amorphous Al2O3 with 7.2 OH/nm², reaction O-H* + Mo(NtBu)2(NMe2)2 → O-Mo(NtBu)2(NMe2)* + HNMe2 (Mo(NtBu)2(NMe2)2 = bis(tert-butylimido)bis(dimethylamido)molybdenum) at a full inhibitor layer of acetylacetone (enol) (bound by Hacac + OH* → C5H7O2* + H2O; 3.6 per nm²), supercell area 1.11 nm², p_gas = 10 Pa; transition-state theory on optB88-vdW//r2SCAN+rVV10 (remark: not checked against measurements; a surface atom is drawn up, over an unknown barrier; an unconfirmed saddle; one patch of a glass that a learned potential made; the slab has a lower form; with estimated vibrations); common logarithm of the rate coefficient for the reverse process (per second) at 250 °C 9.4; log10 of the reactive sticking coefficient at 250 °C -13.3
amorphous Si3N4, surface groups: 4.3 NH2/nm² + 4.3 NH/nm², reaction C4H11N* → C4H8 + H2N* + H* at a full inhibitor layer of butylamine (bound by BuNH2 → C4H11N*; 1.7 per nm²), A = 1.16 nm² per cell; transition-state theory on r2SCAN+rVV10 (remark: this method missed its lab check on layers' densities and losses; its edge-sharing tetrahedra may be unusually reactive; one patch of a glass that a learned potential made; other bonds change too; the slab has a lower form); common logarithm of the rate coefficient for the reverse process (per second) at 250 °C -6.8; Ea for desorption of the gaseous product (Arrhenius, 250 °C) 0.37 eV; log₁₀ of the Arrhenius prefactor for desorption of the gaseous reaction product, in s⁻¹, at 250 °C 16.1; lg(k_des/s⁻¹) for gaseous product desorption, T = 250 °C 12.5
amorphous SiO2 with 4.1 F per nm², reaction F* + HfCp(NMe2)3 → NMe2* + Hf(C5H5)F(NMe2)2 (HfCp(NMe2)3 = (cyclopentadienyl)tris(dimethylamido)hafnium), 1.45 nm² cell, gas at 10 Pa; transition-state theory on optB88-vdW//r2SCAN+rVV10 (remark: r2SCAN+rVV10 missed its lab check on sticking probabilities; a higher saddle may lie on the way; a lower path may exist; one patch of a glass that a learned potential made; the slab has a lower form); common logarithm of the rate coefficient for the reverse process (per second) at 250 °C 5.9; log10 of the reactive sticking coefficient at 250 °C -0.1
clean (110) surface of molybdenum, reaction Mo(PhEt)2 → C16H19Mo* + H* (by C-H scission; Mo(PhEt)2 = bis(ethylbenzene)molybdenum) at a full inhibitor layer of aniline (bound by aniline → C6H6N* + ½ H2; 2.6 per nm²), supercell area 1.54 nm², p_gas = 10 Pa; transition-state theory on optB88-vdW//r2SCAN+rVV10 (remark: not checked against measurements; a spectator ligand has slipped on or left its metal; an unconfirmed saddle; other bonds change too; the inhibitors move aside, over an unknown barrier; with estimated vibrations); common logarithm of the rate coefficient for the reverse process (per second) at 250 °C -3.2